Simulation summary

| Crystal | System | Functional | Remark | Activation free energy at 25 °C (largest rise from the reactants or any earlier minimum) [kJ mol⁻¹] | log₁₀(k_TST/s⁻¹) per bond (25 °C, [etchant] = 1 M) |
|---|---|---|---|---|---|
| aqueous-phase Ge–F scission of Ge(OH)₃-F by HF | 3 additional explicit water molecules, 1 M etchant, associative mechanism | PBE0-D3(BJ)/SMD//B3LYP-D4 | this method missed its lab check | 26.4 | 8.2 |